{"formula": "MgCsAs", "sg": "P4/nmm", "xc": "PBEsol", "bulk modulus B_0 [GPa]": 21}
{"formula": "AlAu2Zn", "sg": "P4/mmm", "xc": "HSE06", "bulk modulus B_0 [GPa]": 130}
{"formula": "TaCaO3", "sg": "R3c", "xc": "PBEsol", "bulk modulus B_0 [GPa]": 165}
{"formula": "Al4Ru2Ti3Sc3", "sg": "I4/mmm", "xc": "PBEsol", "bulk modulus B_0 [GPa]": 120}
{"formula": "ordered In0.5Al0.5S", "sg": "Cm", "xc": "LDA", "bulk modulus B_0 [GPa]": 31}
{"formula": "SnCdLi2Te4", "sg": "I-4", "xc": "PET-MAD-S 1.6+D3(BJ) (machine-learned potential)", "bulk modulus B_0 [GPa]": 27}
{"formula": "AlTaTi2C2", "sg": "P3m1", "xc": "PBEsol", "bulk modulus B_0 [GPa]": 184}
{"formula": "AlB3P2Sb2", "sg": "Cmm2", "xc": "PBEsol", "bulk modulus B_0 [GPa]": 104}
{"formula": "Co4NiNb", "sg": "F-43m", "xc": "PET-OMat-S (machine-learned potential)", "bulk modulus B_0 [GPa]": 185}
{"formula": "ordered Sc0.25In0.5Al0.25N", "sg": "Cmmm", "xc": "PBEsol", "bulk modulus B_0 [GPa]": 203}
{"formula": "AuAgY2S4", "sg": "Pm", "xc": "PBEsol", "bulk modulus B_0 [GPa]": 67}
{"formula": "Ga5P3As2", "sg": "I-4m2", "xc": "PET-OMAD-S (machine-learned potential)", "bulk modulus B_0 [GPa]": 72}